First-principles data

| formula | case | theory | remark | result |
|---|---|---|---|---|
| HfO2 in the tetragonal P42/nmc phase with 6.25% strontium and 6.25% tungsten substitution on the cation sublattice | fully relaxed, single Hf28Sr2W2O64 SQS | LDA | the same calculation in r2SCAN+rVV10 missed its lab check; the tetragonal cell is distorted, and is tetragonal only on average | energy relative to the polar o-phase (Pca2_1) 5.7 meV per formula unit |
| o-Hf0.5Zr0.5O2(100)/a-SiO2 heterostructure | O atom (bonded to 1 N at 1.20 Å and 1 Zr at 2.35 Å with an angle of 135°; bonded to the added N; 0.6 Å into the amorphous SiO2 from the interface) at an O vacancy with added N (charge +5; 1.0 Å into the amorphous SiO2 from the interface) in a stack | HSE06 | one small model of the interface; the alloy is an ordered stand-in; includes a wider rearrangement of the stack; atoms move off their sites; the passivant doesn't stay bonded at the defect | ground-state intrinsic atomic orbital (IAO) charge on the oxygen atom -0.31 e |
| the gas-phase ligand exchange NbH2Cl3 + AlH3 → NbH3Cl2 + AlH2Cl | - | collision theory for hard spheres 5 Å across | not checked against measurements; no saddle was found, and the real rate may be far lower | log10 rate constant (upper bound, cm3 molecule-1 s-1, 100 °C, high-P limit) -9.4; log10 rate constant (upper bound, cm3 molecule-1 s-1, 200 °C, high-P limit) -9.3; log10 rate constant (upper bound, cm3 molecule-1 s-1, 300 °C, high-P limit) -9.3; log10 rate constant (upper bound, cm3 molecule-1 s-1, 400 °C, high-P limit) -9.2 |
| the reaction Rh(EtCp)(chd)* → Rh(chd)* + (EtCp)* on Rh(111) precovered with 7.6 CO per nm² | 1.57 nm² cell, chd: 1,3-cyclohexadiene | rev-vdW-DF2 | this method missed its lab check on clean surfaces' barriers; a lower path may have been missed; any barrier to entering the layer is left out; DFT didn't follow the whole path | transition-state energy relative to the gas-phase reactant -1.68 eV |
| (101) surface of α-cristobalite SiO2 with 4.9 Q³ silanols/nm² | band of the symmetric Si-C stretch of CH3 bonded to Si (mixed with the symmetric Si-O stretch of O bonded to two Si; one mode per cell) at the reacting site before the step O-SiMe3* + WF6 → O-WF5* + SiMe3F (earlier: SiMe3(NMe2) binds at O-H and loses NMe2 as HNMe2), cell area 1.6 nm² | rev-vdW-DF2 | such values missed their lab check in r2SCAN+rVV10; less sure, as it couples to atoms that were held | band position (harmonic approximation) 579 cm^-1 |
| amorphous In-Ga-Zn-O (In:Ga:Zn = 2:1:1) | Zn atom (bonded to 4 O; 3.29 Å from the defect) at an O vacancy with one H 2.3 Å away (charge -1; as H on metal; the missing O was bonded to 1 In and 2 Ga; the metals nearest to the vacant site are Ga at 1.7 Å, In at 1.7 Å, Ga at 2.2 Å, Zn at 3.2 Å and In at 3.2 Å) | r2SCAN | not checked against measurements; a learned potential made the glass; it may ionize in a larger cell; metals trap two of the electrons, and in HSE06 such forms are almost never as stable as charge +1; without the cell's charged background, about 0.2 eV higher per unit of positive charge; with the core hole its sign may differ | initial-state chemical shift of the Zn 1s binding energy from its mean in the defect-free film -0.05 eV; Zn 1s binding energy shift in the initial-state approximation, relative to the same atom without the defect 0.12 eV |
| bilayer of GaSe-type GaInS2 (S-In-Ga-S from the bottom) on GaSe in AbbA CaaC stacking | stacking sequence read from the bottom up, capital letters denote anions, lattice-matched by strain | r²SCAN+rVV10 | not checked against measurements | ΔE vs. AbbA BccB stacking -1.86 meV per unit cell; vdW gap d_vdW (atomic plane to atomic plane) 3.187 Å; potential step (top vacuum minus bottom vacuum) 336.9 mV; ω_shear (rigid layers) 14.0 cm^-1; ω_LBM (rigid layers) 26.1 cm^-1; net electron gain of the top layer from the bottom layer 0.92 ×10¹² cm⁻² |
| hydroxyl-covered MgO(111) with a starting bridging OH coverage of 13.1 nm⁻², after HCl adsorption to 2.2 nm⁻² | reaction HCl(g) → HCl(surface, split or whole), 0.92 nm² surface cell | r²SCAN+rVV10 | not checked against measurements | mean ΔE_rxn from zero up to this coverage -0.91 eV; average ΔE of reaction over the coverage range from 1.1 per nm² to the present coverage -0.73 eV |
| amorphous Ga-Zn oxide (Ga:Zn = 1:1) | O atom (bonded to 2 Ga and 2 Zn; to 2 Ga and 1 Zn without the defect; 3.90 Å from the defect) at an O vacancy (charge +2; the missing O was bonded to 2 Ga and 1 Zn; nearest metals Zn at 1.8 Å, Ga at 2.0 Å, Ga at 2.4 Å, Ga at 3.0 Å and Zn at 3.2 Å) | r2SCAN | such values missed their lab check; a learned potential made the glass | electric quadrupole coupling constant C_Q of the O-17 nucleus 2.46 MHz; asymmetry η_Q of the quadrupole coupling tensor 0.68 |
| amorphous In-Ga-Zn-O (In:Ga:Zn = 1:3:2) | O atom (of a hydroxyl; neighbours Ga at 1.87 Å (which has 4 O), In at 2.20 Å (5 O); H at 0.975 Å; 0.97 Å from the defect) at interstitial H (charge +1; as a hydroxyl; nearest metals Ga at 2.4 Å, In at 2.6 Å, Ga at 2.7 Å, Zn at 2.9 Å and Ga at 3.2 Å) | r²SCAN with a full core hole | such values missed their lab check; a learned potential made the glass | ΔE_onset (O K-edge XAS, relative to the same atom without the defect) 2.31 eV; O K-edge absorption centroid shift relative to the same atom without the defect 1.22 eV |
| transition state in the aqueous cleavage of the B-O bond of [BF3-OSiH3]⁻ (a cluster model of borosilicate glass) by water (helped by H3PO4) | 3 further explicit waters, etchant at 1 mol/L, direct path with no adduct; at this point: B-O forms, B-O breaks and H transfer | ωB97M-V/SMD//B3LYP-D4 | - | WBI of the B–O bond to the leaving group 0.11; q_IAO(central B) 1.14 e; IAO partial charge of the leaving oxygen atom -0.90 e; WBI(B–O, forming) 0.12 |
| bimolecular gas-phase exchange Hf(CH3)Cl3 + Al(CH3)3 → Hf(CH3)2Cl2 + Al(CH3)2Cl | - | collision-limit rate theory on r²SCAN-D4//ωB97X-D3(BJ) | not checked against measurements; no saddle was found, and the real rate may be far lower | log10 rate constant (upper bound, cm3 molecule-1 s-1, 100 °C, high-P limit) -12.2; log10 rate constant (upper bound, cm3 molecule-1 s-1, 200 °C, high-P limit) -11.4; log10 rate constant (upper bound, cm3 molecule-1 s-1, 300 °C, high-P limit) -10.9; log10 rate constant (upper bound, cm3 molecule-1 s-1, 400 °C, high-P limit) -10.5 |